Simulation summary

TaNb$_5$N$_6$ in #189 by PET-OMat-S (machine-learned potential) → formation energy -1.08 eV per atom